Calculated properties

formula & system & functional & remark & result \\
\hline
reduced-density amorphous InGaZnO$_{4}$ (ρ = 5.24 g cm⁻³) & In atom (bonded to 5 O; 3.37 Å from the defect) at interstitial H (charge -1; as a hydroxyl; nearest metals Zn at 2.4 Å, In at 2.6 Å, In at 3.0 Å, Ga at 3.2 Å and Ga at 3.2 Å) & DFT (r2SCAN) & not checked against measurements; a learned potential made the glass; metals trap two of the electrons, and in HSE06 such forms are almost never as stable as charge +1; includes a lasting rearrangement of the glass; without the cell's charged background, about 0.2 eV higher per unit of positive charge; with the core hole its sign may differ & ΔE$_{B}$(In 1s, initial state) with respect to the pristine-film In average -0.15 eV; initial-state ΔBE(In 1s) vs. the same atom without the defect 0.10 eV \\
alpha-quartz silicon dioxide & (C$_{\mathrm{O}}$ + As$_{\mathrm{Si}}$) complex, charge 0, spin 1/2, about C1 symmetry, nucleus: O with 1 Si at 1.61 Å and 1 As at 1.80 Å, 2.74 Å from the atom with the most spin & hybrid DFT (HSE06) & - & oxygen-17 hyperfine interaction tensor eigenvalue closest to zero -9.07 MHz; principal component of A(¹⁷O) with the second-largest magnitude -10.0 MHz; largest-magnitude principal value of the ¹⁷O hyperfine tensor -25.3 MHz; core-polarization contribution to the ¹⁷O isotropic hyperfine coupling constant 3.73 MHz \\
OH-terminated amorphous HfO$_{2}$ (6.7 OH nm⁻²) & reaction [C6H6N]* + MoO2Cl2 → Cl* + [C6H6N]MoO2Cl at a full inhibitor layer of aniline (bound by aniline + OH* → C6H6N* + H2O; 4.2 per nm²), less one molecule per cell,, slab cell with a surface area of 1.19 nm² & rev-vdW-DF2//r2SCAN+rVV10 & not checked against measurements; in the adsorbed product the ligand only bridges to the surface; one patch of a glass that a learned potential made & ΔE, separated reactants → adsorbed products -0.15 eV \\
pristine Ru(0001) & Hf(NO3)4 adsorbed on a full inhibitor layer of (dimethylamino)trimethylsilane (bound by SiMe3(NMe2) → SiC5H14N* + ½ H2; 1.9 per nm²), slab cell with a surface area of 1.57 nm² & r2SCAN+rVV10 & it binds more strongly between the inhibitors; the adsorbed precursor is ionized, so this holds only at about one per cell & minimum interatomic distance between O of the adsorbed molecule and H of the inhibitor layer 2.35 Å; vertical distance of the precursor's Hf above the undisturbed layer's highest heavy atom 2.1 Å; adsorbate net charge from Bader analysis -0.55 e \\